DFT results

TaF$_5$ (P4/n) was studied in rev-vdW-DF2, where its electron effective mass equals 2.51 electron masses.